First-principles data

formula	space group	system	method	result	lab value
C16H28N2O2Hg	C2, No. 5	-	HSE06+D3	ρ 1.846 g/cm^3; average nearest-neighbour interatomic distance 1.143 Å; a 22.25 Å; b-axis length 4.551 Å; unit-cell edge length c 19.78 Å; lattice angle β of the conventional cell 120.2 degrees	-
RuIrCo4	C2/m, No. 12	-	SevenNet-l3i5 (machine-learned potential)	bulk modulus 228 GPa	-
V2Pt3Zn	P4/mmm, No. 123	biaxial ε∥ = +0.8%, (110) plane	r2SCAN	a 2.730 Å; unit-cell edge length c 11.45 Å; ρ 14.65 g/cm^3; average nearest-neighbour interatomic distance 2.682 Å; shortest Zn–neighbor distance in the first coordination shell 2.724 Å; distance from Zn to its farthest first-shell neighbor 2.746 Å	-
URe2	P63/mmc	-	r2SCAN	a 5.514 Å; unit-cell edge length c 8.151 Å; ρ 18.89 g/cm^3; average nearest-neighbour interatomic distance 2.626 Å; shortest U–neighbor distance in the first coordination shell 2.651 Å; distance from U to its farthest first-shell neighbor 2.651 Å	a = 5.433, c = 8.561 Å (MgZn2 type, high-temperature form)